Simulation summary

We ran r²SCAN on Y2AsTe (space group R-3m) (at the lattice parameters of Y2PTe) and found that its room-temperature resistivity is 22 μΩ cm.

We ran GGA-PBEsol on Ba3La (space group Fm-3m) and found that its room-temperature resistivity is 42 μΩ cm.

When Ca2Pd3Cu (space group R-3m) is calculated with GGA-PBEsol, the room-temperature resistivity is 11 μΩ cm.

We ran GGA-PBEsol on MgZr6Al (space group P4/mmm) (remark: doubtful) and found that its room-temperature resistivity is 71 μΩ cm.

We ran r²SCAN on TiAl7 (space group P2/m) and found that its room-temperature resistivity is 13 μΩ cm.

We ran GGA-PBEsol on NbPd6Ga (space group P4/mmm) and found that its room-temperature resistivity is 26 μΩ cm.

When Y3RuNi2 (space group P4/mmm) (at the lattice parameters of Y3RuAu2) is calculated with GGA-PBEsol, the room-temperature resistivity is 18 μΩ cm.

When CaLaCu2As2 (space group P-3m1) is calculated with r²SCAN, the room-temperature resistivity is 72 μΩ cm.

When YLaSi2 (space group Pmc21) is calculated with GGA-PBEsol, the room-temperature resistivity is 43 μΩ cm.

When BaSi (space group Pnma) is calculated with GGA-PBEsol (remark: doubtful), the room-temperature resistivity is 67 μΩ cm.

When SrMgCd2Zn2 (space group P-3m1) is calculated with GGA-PBEsol, the room-temperature resistivity is 15 μΩ cm.

When Zn4CuSi (space group P4/mmm) is calculated with GGA-PBEsol, the room-temperature resistivity is 8 μΩ cm.

When TiRu2RhAl2 (space group P4mm) is calculated with GGA-PBEsol, the room-temperature resistivity is 8 μΩ cm.

When Mg3ZrRh4 (space group P4/mmm) is calculated with GGA-PBEsol, the room-temperature resistivity is 7 μΩ cm.

We ran r²SCAN on Al2RuCu (space group Fm-3m) (at the lattice parameters of Ti2RuCu) and found that its room-temperature resistivity is 14 μΩ cm.

As measured, Au (Fm-3m) has a resistivity of 2.3 μΩ cm (bonding wire). When face-centered cubic Au is calculated with r²SCAN, the room-temperature resistivity is 3 μΩ cm.